First-principles data

OFR2 predicts that TiTa3Nb4Si4 in #12 (remark: doubtful: it includes the strain energy of another functional's geometry) has an E_mix (ref. NbTiSi and NbTaSi, both I4/mmm) of -4.312 meV atom⁻¹.